single interstitial B atom in a-Ni50Zr50, atom relaxed after insertion at the largest voids, unweighted mean over sites
functional: PBEsol on r2SCAN geometries
remark: the same calculation in r2SCAN missed its lab check; a learned potential made the glass; single hops understate the barrier to diffusion
E_m of the easiest single hop: 0.86 eV

SiCl3OH on the Si-terminated tetragonal WSi2(112) surface at an initial O coverage of 12.9 atoms/nm², in-plane cell area 1.24 nm²
functional: RPBE//rev-vdW-DF2
remark: the same calculation in rev-vdW-DF2 missed its lab check on clean surfaces; the surface itself rearranges; it may split as it lands; may include a further rebuilding of the surface; it binds differently on the clean surface
change in adsorption energy relative to the clean surface (positive = weaker binding): -0.15 eV